First-principles data

Calculations on Sr3Ca4La (Im-3m) with DFT-r2SCAN yield a compression modulus of 16 GPa.

Calculations on Ru substituting for Al (site 5 of 6) in Al6P2AsSb3 (Pmm2) (1 in 24) with DFT-PBE yield a maximum site-projected spin moment of 0.645 Bohr magnetons.

With SevenNet-0+D3(BJ) (machine-learned potential), we obtain for a carbon atom occupying a nitrogen lattice site (site 3 of 3) in ordered Sc0.8Al0.2N (R-3m) (substitution level 1/20) an energy of substitution of 3.84 eV.

Calculations on rocksalt sodium chloride (Fm-3m) with GW (G₀W₀@PBE) yield a theoretical Eg of 8.06 eV. In the lab, it shows a band gap of 8.5 eV (rock-salt, approximate).